Calculated properties

RPBE on r2SCAN geometries predicts that Ag migration by the vacancy mechanism in NbC in Fm-3m (on C's site, paired with a vacancy of C) (remark: not checked against measurements; the ideal crystal is unstable in this method; activation energies built on it missed their lab check) has a migration barrier in all three dimensions of 2.91 eV and a highest saddle-point energy for solute jumps, relative to the most stable solute–vacancy pair of 2.75 eV.
DFT-PBEsol gives diffusion of the pair of substitutional Si and a vacancy on Ni sites along the coincidence interface of NiAl(110) with Si-terminated 3C-SiC(111) (matched at 10:14 surface cells, rotated by 10.9°, SiC strained by 1.4% and -0.6%) (remark: the same calculation in r2SCAN missed its lab check; an idealized interface; a path might leave an antisite behind) a migration barrier Em, [001] direction of 3.20 eV and a migration barrier Em, [1-10] direction of 2.95 eV.
DFT-r2SCAN predicts that diffusion of the Ni vacancy along the coincidence interface of Pnma NiSi(010) with Ta-terminated WC-type TaN(0001) (matched at 5:19 surface cells, rotated by 7.4°, TaN strained by 3.5% and -3%) (remark: this method missed its lab check; an idealized interface) has a migration barrier Em, [100] direction of 1.63 eV, a migration barrier Em, [00-1] direction of 1.63 eV, a minimum migration barrier over directions, relative to the bulk value of -0.48 eV and a migration barrier in the easiest direction minus the bulk's, plus the segregation energy of -1.58 eV.
DFT-r2SCAN gives Ca diffusion by exchange with a vacancy in Re in P6_3/mmc (on Re's site, paired with a vacancy of Re) (remark: not checked against measurements) a migration barrier in all three dimensions of 1.88 eV and a highest saddle-point energy for solute jumps, relative to the most stable solute–vacancy pair of 0.04 eV.
optB86b-vdW on r2SCAN geometries predicts that Zr migration by the vacancy mechanism in Pd2Si in P-62m (on Pd's site, paired with a vacancy of Pd) (remark: not checked against measurements; activation energies built on it missed their lab check) has an Em in the (001) plane of 1.51 eV, an upper bound on the barrier to 3D long-range migration, Em of 2.01 eV and a highest saddle-point energy for solute jumps, relative to the most stable solute–vacancy pair of 1.51 eV.
RPBE on r2SCAN geometries gives Y migration by the vacancy mechanism in Au in Fm-3m (on Au's site, paired with a vacancy of Au) (remark: not checked against measurements) a migration barrier in all three dimensions of 0.58 eV, a highest saddle-point energy for solute jumps, relative to the most stable solute–vacancy pair of 0.58 eV and an Eb(solute–vacancy), with Eb > 0 for attraction of 0.03 eV.
DFT-r2SCAN predicts that Y diffusion by exchange with a vacancy in RuTi in Pm-3m (starting from Y on Ru's site and a vacancy of Ru, whose lowest pair has Y moved to Ti's site) (remark: not checked against measurements; a structure wasn't relaxed in its final electronic state; an upper bound; activation energies built on it missed their lab check) has a migration barrier in all three dimensions of 4.52 eV and a highest saddle-point energy for solute jumps, relative to the most stable solute–vacancy pair of 2.00 eV.
DFT-r2SCAN predicts that interstitial Ti diffusion in RuSi in Pm-3m (remark: not checked against measurements) has a migration barrier in all three dimensions of 2.39 eV, a formation energy of the highest transition state for Ti migration, referenced to bulk Ti of 7.90 eV, a ΔE (true interstitial − most stable form, on a host atom's site) of 1.93 eV and a migration barrier for purely interstitial diffusion, without occupying a host lattice site of 0.71 eV.
optB86b-vdW on r2SCAN geometries predicts that Ru migration by the vacancy mechanism in Mo3Si in Pm-3n (on Mo's site, paired with a vacancy of Mo) (remark: not checked against measurements; an upper bound; activation energies built on it missed their lab check) has an activation energy for migration in the [010] direction of 2.85 eV, an upper bound on the barrier to 3D long-range migration, Em of 2.86 eV and a highest saddle-point energy for solute jumps, relative to the most stable solute–vacancy pair of 2.26 eV.
RPBE gives diffusion of the pair of substitutional W and a vacancy on Al sites along the Σ5 (310)[001] symmetric tilt grain boundary in CsCl-type RhAl (remark: not checked against measurements; not relaxed in its magnetic state) a migration barrier Em, [001] direction of 1.71 eV, a minimum migration barrier over directions, relative to the bulk value of -1.66 eV and a migration barrier in the easiest direction minus the bulk's, plus the segregation energy of -2.75 eV.
DFT-r2SCAN gives interstitial Ir diffusion in VN in P-6m2 (remark: not checked against measurements; a lower path may be missing) an activation energy for migration in the [001] direction of 0.97 eV, an upper bound on the barrier to 3D long-range migration, Em of 1.21 eV and a formation energy of the highest transition state for Ir migration, referenced to bulk Ir of 14.50 eV.
optB86b-vdW on r2SCAN geometries gives interstitial Au diffusion in WC in P-6m2 (remark: not checked against measurements) an Em in the (001) plane of 2.47 eV, an upper bound on the barrier to 3D long-range migration, Em of 4.31 eV, a formation energy of the highest transition state for Au migration, referenced to bulk Au of 15.72 eV, a ΔE (true interstitial − most stable form, on a host atom's site) of 1.15 eV and a migration barrier for purely interstitial diffusion, without occupying a host lattice site of 4.65 eV.